- monoclinic zirconium oxide, Si–O defect pair (Si_Zr–Oᵢ), charge state +1, 3-fold coordinated O site, C1 symmetry: PBEsol at r2SCAN's lattice length of the defect's O-O bond 1.358 Å, mean Si–O distance (defect Si to 2 O neighbours) 1.771 Å
- OH-terminated α-cristobalite SiO₂(101) bearing 4.9 single Si–OH groups per square nanometer, O atom (in C4H10InO3; bonded to O and In; accepting an H bond from O) of the adsorbed product of the step O-InEt2* + O3 → O-InEt(OOOEt)* (earlier: InEt3 binds at O-H and loses Et as C2H6), θ = 0.61 nm⁻²: r2SCAN+rVV10 (remark: the product may have lower forms) bond distance R(O–O) 1.43 Å, d(O–In) 2.10 Å, length of the hydrogen bond accepted from oxygen, measured between H and the acceptor 1.69 Å, vertical distance above the highest heavy atom of the adsorbate-free surface 1.2 Å
- hexagonal La2O3 (P-3m1), interstitial O, charge 0, at a 6-fold site of O, Ci but nearly C2h symmetry: HSE06 at r2SCAN's lattice length of the defect's O-O bond 1.430 Å
- (111)-oriented TiN with one NH on every N site of the next growth layer, O atom (bonded to 2 O, and to Ti of the surface) of intact adsorbed O3, θ = 1.08 nm⁻²: r2SCAN+rVV10 (remark: an idealized termination; at best metastable, as a reacted form is lower; a bond of the surface opens) bond distance R(O–O) 1.45 Å, length of the O-Ti bond to the substrate 2.01 Å, vertical distance above the highest heavy atom of the adsorbate-free surface 2.8 Å